We ran HISS on a Si dangling bond (backed by three Si, a centre of the Pb family) near the interface of N-containing SiO2 on Si(001) (d = 1.0 Å into Si from interface 1, εF at EV of Si, vs. H2 molecules) (remark: one site in one model; not checked against measurements) and found that its formation energy from the H-passivated site (charge +1) is 1.15 eV, its formation energy from the H-passivated site (charge 0) is 1.01 eV and its formation energy from the H-passivated site (charge -1) is 2.39 eV. We ran hybrid DFT (HSE06) on an N dangling bond (backed by three Ga) near the interface of Si3N4 on the polar faces of GaN (1.0 Å into the GaN from interface 2, the N face, (000-1), of GaN against Si3N4, Fermi level at the VBM of GaN, against H2 molecules) (remark: one site in one model; not checked against measurements) and found that its formation energy from the H-passivated site (charge 0) is 2.48 eV and its formation energy from the H-passivated site (charge -1) is 3.85 eV. When a Ga dangling bond (backed by three As) near the interface of Al2O3 on In0.5Ga0.5As(110) (1.1 Å into the In0.5Ga0.5As from interface 1, the upper (110) face of In0.5Ga0.5As against Al2O3, Fermi level at the VBM of In0.5Ga0.5As, against H2 molecules) is calculated with DFT (r2SCAN) (remark: one site in one model; a charge may be bound only by the small cell; not checked against measurements), the formation energy from the H-passivated site (charge -1) is 1.29 eV. We ran HISS on Si_2O≡Si dangling bond near the Si(001)/HfSiO4 interface (0.6 Å into the Si from interface 2, the lower (001) face of Si against HfSiO4, Fermi level at the VBM of Si, against H2 molecules) (remark: one site in one model; a nearby site is lower; a lower state of another sort isn't counted; not checked against measurements) and found that its formation energy from the H-passivated site (charge -1) is 2.77 eV. When a Ga dangling bond back-bonded to three N atoms near the SiO2/GaN(1-100) interface (0.6 Å into the GaN from interface 1, Fermi level at the VBM of GaN, against H2 molecules) is calculated with hybrid DFT (HSE06) (remark: one site in one model; not checked against measurements), the formation energy from the H-passivated site (charge +1) is -1.80 eV, the formation energy from the H-passivated site (charge 0) is 1.05 eV and the formation energy from the H-passivated site (charge -1) is 4.79 eV.